First-principles data

rutile SnO2 (space group P4_2/mnm), N_i defect, lowest-energy state along the hop path
functional: r2SCAN meta-GGA
remark: not checked against measurements
ΔV_rel (q = +3, EF = EV): 10.4 Å3
trace of the relaxation volume tensor for q = +3, EF at the CBM: 36.1 Å3

tetragonal HfSiO4 (space group I4_1/amd), (La_Hf–V_O) defect complex, most favourable atomic arrangement for each defect charge
functional: r2SCAN meta-GGA
remark: not checked against measurements
ΔV_rel (q = +1, EF = EV): 13.5 Å3
trace of the relaxation volume tensor for q = +1, EF at the CBM: 17.5 Å3
sensitivity of the defect formation energy to biaxial tensile strain in the (001) plane, charge state +1, electron chemical potential at the VBM: -190 meV/%
dE_f/dε for uniaxial stress ∥ [100] (ε > 0 in tension, q = +1, EF = E_VBM, min. over orientations): -97 meV/%
strain coefficient of the formation energy (tension positive) for uniaxial loading along [100] with free lateral relaxation, most positive over orientations, charge +1, Fermi level at EV: -83 meV/%

polar orthorhombic HfO2 (space group Pca2_1), (La_Hf–V_O) defect complex, most favourable atomic arrangement for each defect charge
functional: DD-r2SCAN
remark: not checked against measurements
ΔV_rel (q = +1, EF = EV): 8.3 Å3
trace of the relaxation volume tensor for q = +1, EF at the CBM: 10.1 Å3
sensitivity of the defect formation energy to biaxial tensile strain in the (001) plane, charge state +1, electron chemical potential at the VBM: -124 meV/%
rate of change of formation energy with axial tensile strain, stress applied along [100] only, charge +1, electron chemical potential at the valence band maximum: -80 meV/%

sapphire (Al2O3), (Ca_Al–La_Al) defect complex, most favourable atomic arrangement for each defect charge
functional: r2SCAN meta-GGA
remark: not checked against measurements
relaxation volume of the defect with charge 0: 28.5 Å3

wurtzite AlN (space group P6_3mc), (B_Al–S_N) defect complex, most favourable atomic arrangement for each defect charge
functional: DD-r2SCAN
remark: not checked against measurements
ΔV_rel (q = +1, EF = EV): 2.2 Å3
trace of the relaxation volume tensor for q = +1, EF at the CBM: 9.2 Å3
sensitivity of the defect formation energy to biaxial tensile strain in the (001) plane, charge state +1, electron chemical potential at the VBM: 43 meV/%
dE_f/dε for uniaxial stress ∥ [100] (ε > 0 in tension, q = +1, EF = E_VBM, min. over orientations): -5 meV/%
strain coefficient of the formation energy (tension positive) for uniaxial loading along [100] with free lateral relaxation, most positive over orientations, charge +1, Fermi level at EV: 56 meV/%

wurtzite ZnO, Pb_Zn defect, most favourable atomic arrangement for each defect charge
functional: DD-r2SCAN
remark: not checked against measurements
relaxation volume of the defect with charge 0: 13.4 Å3
dE_f/dε for biaxial strain in the (001) plane, tension positive, q = 0: -116 meV/%
formation energy change per unit tensile strain under [100] uniaxial stress, defect charge 0: -32 meV/%

diamond cubic Si (space group Fd-3m), Au on Si's site next to N on Si's site, in its lowest form at each charge
functional: DD-r2SCAN
ΔV_rel (q = -1, EF = EV): -17.8 Å3
trace of the relaxation volume tensor for q = -1, EF at the CBM: -15.1 Å3
lower bound over defect orientations of the formation energy change per unit tensile biaxial strain in the (001) plane, charge -1, Fermi level at VBM: 88 meV/%
largest (most positive) strain derivative of the formation energy among defect orientations, (001) biaxial tension, charge state -1, Fermi level at the valence band maximum: 165 meV/%
dE_f/dε for uniaxial stress ∥ [110] (ε > 0 in tension, q = -1, EF = E_VBM, min. over orientations): 29 meV/%
strain coefficient of the formation energy (tension positive) for uniaxial loading along [110] with free lateral relaxation, most positive over orientations, charge -1, Fermi level at EV: 125 meV/%

α-quartz SiO2, (Ge_Si–V_Si) defect complex, most favourable atomic arrangement for each defect charge
functional: DD-r2SCAN
remark: depends on the cell's size; not checked against measurements
ΔV_rel (q = -1, EF = EV): -45.1 Å3
trace of the relaxation volume tensor for q = -1, EF at the CBM: -65.7 Å3

cubic Cu2O (space group Pn-3m), (Cl_O–V_Cu) defect complex, most favourable atomic arrangement for each defect charge
functional: DD-r2SCAN
remark: not checked against measurements
ΔV_rel (q = -1, EF = EV): -6.5 Å3
trace of the relaxation volume tensor for q = -1, EF at the CBM: -9.8 Å3

ordered Hf0.5Zr0.5O2 (space group Pc), (Sc_Hf–Y_Hf) defect complex, ordered alloy, lowest-energy configuration for each charge state
functional: DD-r2SCAN
remark: not checked against measurements
relaxation volume of the defect with charge 0: 12.3 Å3
dE_f/dε for biaxial strain in the (001) plane, tension positive, q = 0: -171 meV/%
formation energy change per unit tensile strain under [100] uniaxial stress, defect charge 0: -3 meV/%

Ge-I, (Al_Ge–F_i) defect complex, most favourable atomic arrangement for each defect charge
functional: DD-r2SCAN
ΔV_rel (q = -2, EF = EV): 11.1 Å3
trace of the relaxation volume tensor for q = -2, EF at the CBM: -4.4 Å3
sensitivity of the defect formation energy to biaxial tensile strain in the (001) plane, charge state -2, electron chemical potential at the VBM: -67 meV/%
dE_f/dε for uniaxial stress ∥ [110] (ε > 0 in tension, q = -2, EF = E_VBM, min. over orientations): -53 meV/%
strain coefficient of the formation energy (tension positive) for uniaxial loading along [110] with free lateral relaxation, most positive over orientations, charge -2, Fermi level at EV: -12 meV/%

4H-SiC (space group P63mc), vanadium (V, which isn't a vacancy) on Si's site next to a vacancy of C, in its lowest form at each charge
functional: DD-r2SCAN
remark: the spin is unsure; not checked against measurements
relaxation volume of the defect with charge 0: -0.5 Å3
dE_f/dε for biaxial strain in the (001) plane, tension positive, q = 0: -87 meV/%
lowest slope of formation energy vs. tensile strain among defect orientations, uniaxial stress along [100], charge 0: -68 meV/%
highest slope of formation energy vs. tensile strain among defect orientations, uniaxial stress along [100], charge 0: 31 meV/%

cubic Y2O3 (space group Ia-3), interstitial Ni, in the lowest form on its migration path
functional: r2SCAN meta-GGA
remark: not checked against measurements
ΔV_rel (q = +2, EF = EV): 5.5 Å3
trace of the relaxation volume tensor for q = +2, EF at the CBM: 14.2 Å3

cubic RhAl (space group Pm-3m), S bound to the Al vacancy, S coordinated by 8 Rh and 5 Al
functional: r2SCAN meta-GGA
remark: rough, from a coarse k-mesh
trace of the relaxation volume tensor: 4.8 Å3

monoclinic Ga2O3, (Be_Ga–Li_i) defect complex, most favourable atomic arrangement for each defect charge
functional: HSE06 hybrid DFT
remark: not checked against measurements
relaxation volume of the defect with charge 0: 0.9 Å3
dE_f/dε for biaxial strain in the (001) plane, tension positive, q = 0: 7 meV/%
formation energy change per unit tensile strain under [100] uniaxial stress, defect charge 0: -88 meV/%

beta-Si3N4 (space group P63/m), Al on Si's site next to C on N's site, in its lowest form at each charge
functional: r2SCAN meta-GGA
remark: not checked against measurements
relaxation volume of the defect with charge 0: 5.6 Å3
dE_f/dε for biaxial strain in the (001) plane, tension positive, q = 0: -309 meV/%
lowest slope of formation energy vs. tensile strain among defect orientations, uniaxial stress along [100], charge 0: -106 meV/%
highest slope of formation energy vs. tensile strain among defect orientations, uniaxial stress along [100], charge 0: -66 meV/%

cubic OsAl (space group Pm-3m), I bound to the Al vacancy, I coordinated by 8 Os and 6 Al
functional: r2SCAN meta-GGA
remark: rough, from a coarse k-mesh
trace of the relaxation volume tensor: 6.7 Å3

rock-salt MgO, (N_O–Ti_Mg) defect complex, most favourable atomic arrangement for each defect charge
functional: r2SCAN meta-GGA
remark: not checked against measurements
ΔV_rel (q = -1, EF = EV): 8.0 Å3
trace of the relaxation volume tensor for q = -1, EF at the CBM: -1.8 Å3

cubic AlAs, vanadium-on-aluminum substitution, most favourable atomic arrangement for each defect charge
functional: HSE06 hybrid DFT
remark: not checked against measurements
ΔV_rel (q = -1, EF = EV): 6.1 Å3
trace of the relaxation volume tensor for q = -1, EF at the CBM: 9.5 Å3
sensitivity of the defect formation energy to biaxial tensile strain in the (001) plane, charge state -1, electron chemical potential at the VBM: -30 meV/%
dE_f/dε for uniaxial stress ∥ [110] (ε > 0 in tension, q = -1, EF = E_VBM, min. over orientations): -25 meV/%
strain coefficient of the formation energy (tension positive) for uniaxial loading along [110] with free lateral relaxation, most positive over orientations, charge -1, Fermi level at EV: -4 meV/%

C (space group Fd-3m), Mg on C's site next to O on C's site, in its lowest form at each charge
functional: HSE06 hybrid DFT
ΔV_rel (q = -2, EF = EV): 12.3 Å3
trace of the relaxation volume tensor for q = -2, EF at the CBM: 10.6 Å3
lower bound over defect orientations of the formation energy change per unit tensile biaxial strain in the (001) plane, charge -2, Fermi level at VBM: -769 meV/%
largest (most positive) strain derivative of the formation energy among defect orientations, (001) biaxial tension, charge state -2, Fermi level at the valence band maximum: -376 meV/%
dE_f/dε for uniaxial stress ∥ [110] (ε > 0 in tension, q = -2, EF = E_VBM, min. over orientations): -465 meV/%
strain coefficient of the formation energy (tension positive) for uniaxial loading along [110] with free lateral relaxation, most positive over orientations, charge -2, Fermi level at EV: -148 meV/%

fcc Ag, (In_Ag–V_Ag) defect complex, lowest-energy state along the hop path
functional: DFT (PBEsol)
remark: a rival form or path lies close; this method missed its lab check
trace of the relaxation volume tensor: -1.6 Å3

wurtzite GaN, (As_N–P_N) defect complex, most favourable atomic arrangement for each defect charge
functional: DD-r2SCAN
remark: not checked against measurements
ΔV_rel (q = +1, EF = EV): 30.2 Å3
trace of the relaxation volume tensor for q = +1, EF at the CBM: 36.3 Å3
sensitivity of the defect formation energy to biaxial tensile strain in the (001) plane, charge state +1, electron chemical potential at the VBM: -532 meV/%
dE_f/dε for uniaxial stress ∥ [100] (ε > 0 in tension, q = +1, EF = E_VBM, min. over orientations): -224 meV/%
strain coefficient of the formation energy (tension positive) for uniaxial loading along [100] with free lateral relaxation, most positive over orientations, charge +1, Fermi level at EV: -90 meV/%

zinc-blende GaP, (Cd_Ga–V_Ga) defect complex, most favourable atomic arrangement for each defect charge
functional: r2SCAN meta-GGA
remark: not checked against measurements
ΔV_rel (q = -2, EF = EV): -11.0 Å3
trace of the relaxation volume tensor for q = -2, EF at the CBM: -4.9 Å3
lower bound over defect orientations of the formation energy change per unit tensile biaxial strain in the (001) plane, charge -2, Fermi level at VBM: 8 meV/%
largest (most positive) strain derivative of the formation energy among defect orientations, (001) biaxial tension, charge state -2, Fermi level at the valence band maximum: 193 meV/%
dE_f/dε for uniaxial stress ∥ [110] (ε > 0 in tension, q = -2, EF = E_VBM, min. over orientations): -25 meV/%
strain coefficient of the formation energy (tension positive) for uniaxial loading along [110] with free lateral relaxation, most positive over orientations, charge -2, Fermi level at EV: 214 meV/%

zinc-blende GaAs (space group F-43m), Ga_As defect, most favourable atomic arrangement for each defect charge
functional: DD-r2SCAN
ΔV_rel (q = -1, EF = EV): 4.7 Å3
trace of the relaxation volume tensor for q = -1, EF at the CBM: -13.5 Å3
sensitivity of the defect formation energy to biaxial tensile strain in the (001) plane, charge state -1, electron chemical potential at the VBM: -25 meV/%
dE_f/dε for uniaxial stress ∥ [110] (ε > 0 in tension, q = -1, EF = E_VBM, min. over orientations): -33 meV/%
strain coefficient of the formation energy (tension positive) for uniaxial loading along [110] with free lateral relaxation, most positive over orientations, charge -1, Fermi level at EV: 8 meV/%